When V migration by the interstitial mechanism in rutile SnO2 (P42/mnm) (path: the lowest for long-range travel along one line, charge +3) is calculated with DFT (r2SCAN) (remark: not checked against measurements), the E_mig is 0.73 eV and the ΔVm (> 0 if the migration barrier rises under compression) is 2.6 Å3.
We ran LAK on r²SCAN geometries on an O atom (bonded to 1 Ga and 3 Zn; 3.01 Å from the defect) at interstitial H (charge -1; as a hydroxyl; nearest metals Zn at 2.2 Å, Ga at 2.5 Å, Zn at 2.5 Å, Zn at 2.7 Å and Ga at 3.0 Å) in amorphous gallium-zinc oxide (1:1 Ga:Zn) (remark: such values missed their lab check; a learned potential made the glass; metals trap two of the electrons) and found that its oxygen-17 quadrupolar coupling C_Q is 2.71 MHz.